At the SCAN level, Ga3SbAs4 [P3m1, trigonal] (remark: doubtful: it includes the strain energy of another functional's geometry) shows an energy of formation of -0.12 eV/atom.